DFT results

Compound; Space group; Method; DOS within ~0.4 eV of E_F [states/eV per atom]
BaNbP2O8; #164; BEEF-vdW; 0.391